First-principles data

MnPt₃O₈ (#166) by HSE06 (remark: not the ground state) => largest atomic spin magnetic moment 2.931 μB
La₂Ag₄AlCdIn₂ (#99) by MACE-MPA-0 (machine-learned potential) => atomic volume 24.4 Å^3/atom
Nb2W4Mo3 (P-3m1), (10-10) surface, 7.8 Å film by PBEsol => surface energy 3.46 J m-2
(10-10) Ti₂Ni₃Cu₃ surface (#155), d_slab = 9.8 Å by HSE06 => calculated bandgap 0.00 eV
Mo₄Co₃ (#191) by r2SCAN => C33 594.1 GPa, C44 120.3 GPa, Poisson's ratio (Hill) 0.313, longitudinal sound speed in the polycrystalline material 6.637 km s⁻¹, transverse elastic wave velocity in the polycrystal 3.461 km s⁻¹, Debye temperature ΘD from the average sound velocity 488.9 K
Sr₃Ga₃Si₂SbO₁₄ (#150), Cd_Ga, with 16.7% cadmium by PBEsol+D3(BJ) => total spin moment ms of the cell 0.999 μB, largest atomic spin magnetic moment 0.177 μB
YPt₂Ga, (10-10)-oriented film, ~11 Å thick, indexed on the ordered crystal's axes, outermost Pt replaced by Pd by r2SCAN => calculated bandgap 0.00 eV
(110) GaVO₄ surface (#63), d_slab = 13.8 Å by CHGNet 0.3.0 (machine-learned potential) => surface energy 1.27 J m-2
SrTeF₆ (#12) by PBEsol => calculated bandgap 4.39 eV
YPt₆Ga (#123), neutral V_Pt (next to 8 Pt and 4 Y), 32-atom supercell, referenced to the pure elements by HSE06 (remark: doubtful: it includes the strain energy of another functional's geometry) => formation enthalpy 1.84 eV
Au₇AgSn₂Sb₂ (#12) by BEEF-vdW => electronic DOS in a window of about ±0.4 eV centered on the Fermi energy 0.374 states/eV per atom
(110) ScAgZnAl surface (#216), d_slab = 9.1 Å by r2SCAN => surface energy 1.22 J m-2